F-modified H-Si(111) (originally one H on each top Si, 2.6 F/nm² in place of H), recoil ejection of F from the surface, kick along the outward normal to the F atom, which has 1 F-Si bond to the surface and is outermost, 1.15 nm² cell at 0 K by r²SCAN (remark: Bader's method divides the host's own bonds unreliably) -> mean Bader charge of the Si bonded to it (before the kick) 0.68 e